1. YZn12 in I4/mmm, tetragonal: DFT (r2SCAN) worst-axis ρ_0λ 20.5 ×10⁻¹⁶ Ω m²